DFT results

PET-OMAD-S (machine-learned potential) predicts that LaSrSi2 (Cmcm, #63) has a ΔE_f of -0.67 eV per atom.
vdW-DF-cx predicts that Zn3Pd3Mg5Lu (Imm2, #44) (remark: doubtful: it includes the strain energy of another functional's geometry) has a ΔE_f of -0.42 eV per atom.
PET-OMAD-S (machine-learned potential) predicts that GaCuAgIr (F-43m, #216) has a ΔE_f of -0.08 eV per atom.
vdW-DF gives Ti3Rh (Cmcm) a ΔE_f of -0.45 eV per atom.
PET-OMat-S (machine-learned potential) gives HfN (hafnium mononitride) (P63/mmc, #194) a ΔE_f of -1.77 eV per atom. Measurements on HfN (B1, Fm-3m) find a formation enthalpy of -88.2 kcal/mol (298 K).
optB86b-vdW predicts that W3Ta2Zr (P4/mmm, #123) has a ΔE_f of 0.02 eV per atom.
rev-vdW-DF2 predicts that Sn3Si5 (R3m) has a ΔE_f of 0.19 eV per atom.
DFT (LDA) gives Al2BPAs2 (P3m1, #156) a ΔE_f of -0.11 eV per atom.
SevenNet-l3i5 (machine-learned potential) predicts that MoW2Ta3 (P4/mmm, #123) has a ΔE_f of -0.18 eV per atom.
DFT-HSE06 predicts that Mg3PbSe2Te2 (Amm2, #38) (remark: doubtful: it includes the strain energy of another functional's geometry) has a ΔE_f of -0.98 eV per atom.
r²SCAN+D3(BJ)-ATM predicts that TiPtSe4 (P-3m1) has a ΔE_f of -0.87 eV per atom.
PET-MAD-S 1.6 (machine-learned potential) predicts that Ga3CuAs2Te2 (P-4m2, #115) has a ΔE_f of -0.39 eV per atom.